First-principles data

With r2SCAN, we obtain for the 155Gd Mössbauer spectrum of CsGdZnO3 [Cmcm] a Gd isomer shift relative to the SmPd$_3$ source of 0.50 mm/s, a signed quadrupole coupling constant (QCC) of Gd of 8.81 mm/s, a zz component of the Gd electric-field-gradient tensor in its principal axis system of 20.0 ×10²¹ V/m² and a η of the EFG at Gd of 0.50.

With r2SCAN, we obtain for B$_2$CaLaPt$_8$ [P6/mmm, #191] a number of 2p electrons per boron atom in filled states of 2.5 and a barycentre of the filled part of the B 2p band referenced to the Fermi energy of -5.23 eV.

Calculations on Pb3(XeF2)11(PF6)6 [C2/m] with HSE06 yield a computed lowest direct bandgap of 4.41 eV, a computed band gap including spin-orbit coupling of 4.25 eV and a computed direct band gap with SOC of 4.25 eV.

With r2SCAN+U, we obtain for Cl$_6$CsNa$_2$Pu [R3, #146] a saturation magnetization of 0.19 T.

Calculations on ordered Ba$_{0.5}$Ca$_{0.5}$PtSn [P-3m1, #164] with r2SCAN yield a wavelength of the reflectance dip of 600 nm and a reflectance R(λ$_{dip}$) of 40 %.

With r2SCAN+U, we obtain for Cd$_2$Cr$_3$O$_8$ [P-1, #2] a zz component of the Cd electric-field-gradient tensor in its principal axis system of -6.55 ×10²¹ V/m² and a η of the EFG at Cd of 0.83.

Calculations on AlMn$_2$O$_7$Sr$_2$Y [Ima2, #46] with r2SCAN+U yield a mean Bader basin volume V$_{Bader}$ of Sr of 17.1 Å3, a mean Bader basin volume V$_{Bader}$ of Y of 12.8 Å3, a mean Bader basin volume V$_{Bader}$ of Mn of 10.7 Å3, a mean Bader basin volume V$_{Bader}$ of Al of 3.6 Å3 and a mean Bader basin volume V$_{Bader}$ of O of 15.3 Å3.

With r2SCAN+rVV10, we obtain for CuC5NH5Cl3 [P-1] a computed VBM–CBM gap of 1.32 eV.

With r2SCAN, we obtain for Ti6Mn5Ru [Immm] a number of 3d electrons per titanium atom in filled states of 2.9, a barycentre of the filled part of the Ti 3d band referenced to the Fermi energy of -1.85 eV, a number of 3d electrons per manganese atom in filled states of 5.9, a barycentre of the filled part of the Mn 3d band referenced to the Fermi energy of -1.94 eV, a number of 4d electrons per ruthenium atom in filled states of 7.4 and a barycentre of the filled part of the Ru 4d band referenced to the Fermi energy of -2.84 eV.

Calculations on Al$_2$W [P6$_4$22, #181] with r2SCAN yield a perceptual lightness L* of 72, a CIELAB a* (+ red, − green) of 5, a CIE b* of 16 and a colour coordinate C* (CIELAB) of 17.

With r2SCAN+rVV10, we obtain for C$_{16}$H$_{18}$OS [P-1, #2] a computed VBM–CBM gap of 3.89 eV.

With r2SCAN, we obtain for AgIn2S3Cl [R-3m] a m*$_{DOS}$ (electrons) of 0.19 mₑ, a N$_c$ at 300 K of 2.2e+18 per cm³, an energy separation to the next conduction band of 0.24 eV, an effective hole mass of 1.4 mₑ, a hole density-of-states effective mass of 5.8 mₑ and a valence-band effective DOS at 300 K of 3.5e+20 per cm³.

With r2SCAN, we obtain for Cu$_5$Ge$_2$Pd [Pbam, #55] an absolute value of the nuclear quadrupole coupling constant of germanium of 11.0 MHz and a highest Ge NQR frequency of 1.72 MHz.

With r2SCAN, we obtain for InRh$_2$Si [Pmmn, #59] a number of 3p electrons per silicon atom in filled states of 2.4 and a barycentre of the filled part of the Si 3p band referenced to the Fermi energy of -4.23 eV.

With r2SCAN, we obtain for Fe$_3$Ge$_2$Hf [P6$_3$/mmc, #194] a reflectance (λ = 450 nm) of 47 %, a reflectance (λ = 550 nm) of 52 %, a reflectance (λ = 633 nm) of 58 % and a reflectance (λ = 650 nm) of 59 %.

With r2SCAN+rVV10, we obtain for Cd2Sn2AsP3 [C2] a mean Bader basin volume V$_{Bader}$ of Cd of 22.1 Å3, a mean Bader basin volume V$_{Bader}$ of Sn of 22.9 Å3, a mean Bader basin volume V$_{Bader}$ of As of 30.9 Å3 and a mean Bader basin volume V$_{Bader}$ of P of 28.6 Å3.

With r2SCAN, we obtain for CaAl2As2 [R-3m] a computed VBM–CBM gap of 0.49 eV.

Calculations on B$_2$BaCuO$_5$ [C2, #5] with r2SCAN yield a ΔH$_f$ of -2.41 eV per atom.

With r2SCAN, we obtain for As$_4$Nb$_5$ [I4/m, #87] an average interband dielectric loss factor ε″ over the 800–2500 nm band of 37.

With r2SCAN, we obtain for Mo$_4$Nb$_5$ [I4/mmm, #139] a stiffness matrix element C$_{11}$ of 363 GPa, a stiffness matrix element C$_{12}$ of 142 GPa, a stiffness matrix element C$_{13}$ of 139 GPa, a stiffness matrix element C$_{33}$ of 389 GPa, a stiffness matrix element C$_{44}$ of 62.8 GPa and a stiffness matrix element C$_{66}$ of 61.1 GPa.

With r2SCAN, we obtain for Zn4Ga7Al [P-3m1] a number of 3d electrons per zinc atom in filled states of 9.9, a barycentre of the filled part of the Zn 3d band referenced to the Fermi energy of -7.83 eV, a number of 4s electrons per gallium atom in filled states of 1.3, a barycentre of the filled part of the Ga 4s band referenced to the Fermi energy of -5.92 eV, a number of 4p electrons per gallium atom in filled states of 2.3 and a barycentre of the filled part of the Ga 4p band referenced to the Fermi energy of -4.08 eV.

With r2SCAN, we obtain for Re3N [P-6m2] a ħω_p (intraband, unscreened) of 6.25 eV, a minimum unscreened plasma energy over polarizations of 5.71 eV, a solar absorptance at zero transmittance of 45 %, a daylight transmission at 10 nm thickness of 21 %, a spectral width of the indefinite-permittivity range of 0.00 eV and an average interband dielectric loss factor ε″ over the 800–2500 nm band of 19.

With r2SCAN+U, we obtain for Ba$_3$MoNaO$_6$ [C2/c, #15] a saturation magnetization of 0.065 T.

With r2SCAN, we obtain for InLuPt [P-62m, #189] a ρλ along the worst axis of 22.4 ×10⁻¹⁶ Ω m².